Au, H diffusing interstitially, path: the lowest for long-range travel by RPBE (remark: the same calculation in PBEsol missed its lab check) => migration volume (positive if pressure raises the barrier) -0.5 Å³, ∂E_m/∂ε_biax in the (111) plane, tensile strain positive 2 meV/%, lowest (signed) strain coefficient of the migration energy among orientations, under uniaxial tension along [100] -2 meV/%, upper limit over orientations of the slope of hopping barrier versus tensile strain, uniaxial loading along [100] 4 meV/%
amorphous SiOCN with 11 at.% H (Si40O40N18C10H14 model), reaction Si-O + HF → Si-F + H-O of one molecule with one Si-O bond, at one 1.64 Å bond picked for a low product, with the attacked Si bonded to 3 O and 1 C, and the leaving O to 2 Si at an angle of 144° to the bond by r2SCAN+rVV10 (remark: not checked against measurements; the glass is a bond-switching model) => energy of the pre-reaction complex relative to the gas-phase molecule and the bare glass 0.33 eV
Cu (Fm-3m), Si-H pair (Si on Cu's site and interstitial H), 108-site supercell, 2.19 Å apart, sharing 4 host neighbours, H beside 5 Cu by RPBE on rescaled r2SCAN geometries (remark: not checked against measurements) => E_b (positive if bound) -0.284 eV
TiN(100) (clean surface), reaction SiMe2(tBu)(NMe2) → C8H20NSi* + H* (by C-H scission, with the H going to the surface's N; SiMe2(tBu)(NMe2) = (tert-butyl)(dimethylamino)dimethylsilane), 1.16 nm² cell, gas at 10 Pa by transition-state theory on rev-vdW-DF2//r2SCAN+rVV10 (remark: this method missed its lab check on sticking probabilities; with estimated vibrations) => lg(k/s⁻¹) for the reaction starting from the adsorbed state, 250 °C 3.2